First-principles data

Task: estimate the r²SCAN+rVV10 result for SOCl2/Rh(111), clean surface (coverage 1.01 per nm², reacted: split into SO (on Rh) and 2 × Cl (on Rh), 2 S-Cl bonds opened) (remark: this method missed its lab check; other products may be lower).
Answer: reactive adsorption energy from the gas (negative if exothermic) -6.22 eV

Task: estimate the HSE result for aluminum incorporated on the antimony sublattice in rhombohedral Sb2Te3 in R-3m, no. 166 (remark: a further charge may be stable; this method missed its lab check).
Answer: only stable charge 0.00 e

Q: What does PBE0-D3(BJ)/SMD//B3LYP-D4 give for the aqueous cleavage of the Si-O bond of SiF-O at a corner of the cage Si4O6, whose other corners bear H (a cluster model of SiO2) by acid hydrolysis with H3O⁺ (3 further explicit waters, etchant at 1 mol/L, a second alternative to the lowest path found, associative path) (remark: this method missed its lab check; probably too high, as the hydronium must stay beside the bond)?
A: The Gibbs energy barrier at 25 °C (largest rise from the reactants or any minimum reached first) is 65.4 kJ/mol.

Task: estimate the B2GP-PLYP-D3(BJ)//ωB97X-D3(BJ) result for the gas-phase dissociative electron attachment e⁻ + GeCpCl3 → GeCl3 + Cp⁻ (remark: not checked against measurements).
Answer: thermochemical threshold energy at 0 K 0.86 eV

Task: estimate the PBE0-D3(BJ) on r²SCAN+rVV10 geometries result for the reaction Si-O + NH3 → Si-NH2 + H-O of one molecule with one Si-O bond in non-crystalline SiOCN with 11 atom % H (represented by Si40O40N18C10H14) (lowest found in a search over such bonds) (remark: the same calculation in r2SCAN+rVV10 missed its lab check on reaction energies; the glass is a bond-switching model).
Answer: reaction energy (from the free gas and the empty glass, negative if favourable) -0.91 eV

Task: estimate the TASK on r²SCAN+rVV10 geometries result for an MFM capacitor at 0 V (ferroelectric: Pca21 Hf0.5Zr0.5O2 (001), both electrodes: Si-terminated CoSi2 (001)) (6 cation planes thick, ordered alloy, fluorite-type CoSi2 strained to fit the film, abrupt single-domain model, polarization counted from cubic fluorite) (remark: the same calculation in HSE06 missed its lab check; the electrode is strained by up to 5.1%; the film is so thin that its interfaces distort its middle).
Answer: electron barrier (interface that the polarization points away from) 1.88 eV, electron barrier (interface that the polarization points toward) 1.83 eV, hole barrier (interface that the polarization points away from) 3.50 eV and hole barrier (interface that the polarization points toward) 3.55 eV

Q: What does harmonic transition-state theory on optB88-vdW//rev-vdW-DF2 give for the bond scission of adsorbed CHCHC(CHC)CHC that gives CCHC(CHC)CHC* and H* on nickel (111) (remark: the same calculation in rev-vdW-DF2 missed its lab check on barriers)?
A: The log10 of the forward rate constant in s⁻¹ (200 °C) is 7.4, the log10 of the forward rate constant in s⁻¹ (300 °C) is 8.5, the log10 of the forward rate constant in s⁻¹ (400 °C) is 9.2 and the log10 of the backward rate constant in s⁻¹ (300 °C, per site at unit coverages) is 7.9.

Q: What does GGA-PBEsol give for a substitutional palladium atom in α-W (remark: this method missed its lab check)?
A: The change in formation energy at a hydrostatic volume change of -1.5% is -22 meV, the change in formation energy at a hydrostatic volume change of +1.5% is 17 meV, the change in formation energy at -2% biaxial strain in the (110) plane is -62 meV, the change in formation energy at +2% biaxial strain in the (110) plane is 0 meV, the change in formation energy at -1% strain under uniaxial stress along [100] is -18 meV and the change in formation energy at +1% strain under uniaxial stress along [100] is -6 meV.

Q: What does harmonic transition-state theory on RPBE//rev-vdW-DF2 give for decomposition of adsorbed CH2NH to adsorbed CH2 and adsorbed NH on Al-terminated θ-CuAl2(001)?
A: The log10 of the forward rate constant in s⁻¹ (200 °C) is -0.5, the log10 of the forward rate constant in s⁻¹ (300 °C) is 2.1, the log10 of the forward rate constant in s⁻¹ (400 °C) is 3.9, the log10 of the backward rate constant in s⁻¹ (300 °C, per site at unit coverages) is -7.4 and the log10 of the reaction probability per collision from the gas (300 °C) is -0.2.

Task: estimate the transition-state theory on r²SCAN+rVV10 result for HfCl4 adsorbed on a full inhibitor layer of trimethoxy(propyl)silane (bound by Si(nPr)(OMe)3 + H* → SiC5H13O2* + CH4O; 2.3 per nm²) on hydroxylated monoclinic ZrO2(-111), with 4.5 bridging OH per nm² (1.33 nm² cell, gas at 10 Pa) (remark: not checked against measurements; with estimated vibrations).
Answer: log10 of the equilibrium fractional coverage by the intact molecule, ignoring reactions (250 °C) -9.4

Q: What does optB88-vdW//r²SCAN+rVV10 give for the reaction O-H* + MoO2Cl2 → O-MoO2Cl* + HCl at a full inhibitor layer of iodoethane (bound by EtI + H* → C2H5* + HI; 4.5 per nm²), less one molecule per cell, on amorphous Al2O3 with 7.2 OH/nm² (1.11 nm² cell) (remark: not checked against measurements; one patch of a glass that a learned potential made; the slab has a lower form)?
A: The transition-state energy (relative to the separated reactants) is -0.43 eV, the activation barrier (from the adsorbed state) is 0.65 eV, the reaction energy (from the separated reactants to the adsorbed products) is -0.88 eV and the reaction energy (from the separated reactants to the separated products) is -0.54 eV.

Task: estimate the transition-state theory on rev-vdW-DF2//r²SCAN+rVV10 result for butylphosphonic acid adsorbed on bare cubic TaN(100), distorted (1.54 nm² cell) (remark: not checked against measurements; a structure isn't fully relaxed; its electronic state is in doubt; the adsorbed molecule has all but reacted; the ideal slab's distortion is peculiar to this cell).
Answer: Arrhenius activation energy of molecular desorption (250 °C) 2.33 eV, log10 of the rate constant of molecular desorption in s⁻¹ (150 °C) -7.2, log10 of the rate constant of molecular desorption in s⁻¹ (250 °C) -1.8, log10 of the rate constant of molecular desorption in s⁻¹ (350 °C) 1.8 and log10 of the rate constant of molecular desorption in s⁻¹ (450 °C) 4.3

Q: What does rev-vdW-DF2//r²SCAN+rVV10 give for the reaction AsH3(g) → AsH2* + H* (dissociative adsorption; AsH2 goes to the Ga atom and H to the Si atom) at the two atoms of one dimer (bare Si and bare Ga) on clean Si(001)-2×1 (2.36 nm² cell) (remark: r2SCAN+rVV10 missed its lab check on barriers; a lower path may exist)?
A: The transition-state energy (relative to the separated reactants) is 0.06 eV and the reverse barrier is 1.65 eV.

Task: estimate the r²SCAN result for an In atom (bonded to 5 O; 3.97 Å from the defect) at an O vacancy (charge +2; the missing O was bonded to 2 In and 1 Ga; nearest metals In at 2.1 Å, In at 2.5 Å, Ga at 2.6 Å, Ga at 3.2 Å and Zn at 3.6 Å) in amorphous InGaZnO4 of low density (5.53 g/cm³) (remark: such values missed their lab check, which had only other elements; a learned potential made the glass; includes a lasting rearrangement of the glass; the sign means little, as η is near 1).
Answer: quadrupole coupling C_Q of ¹¹⁵In 246 MHz and field-gradient asymmetry η 0.99

Q: What does r²SCAN on PBEsol geometries give for randomly placed H atoms on C sites in TiC in Fm-3m, no. 225 (12.0 per 100 lattice sites, or 24% of the C sites)?
A: The rough share of the projected density of states at the Fermi level (on Ti) is 94 %, the rough share of the projected density of states at the Fermi level (on C) is 6 % and the rough share of the projected density of states at the Fermi level (on H) is 0.0 %.

Task: estimate the ωB97X-D3(BJ) result for gaseous SiHMe2⁻ (singlet, anion of: hydridodimethylsilicon).
Answer: zero-point energy 2.155 eV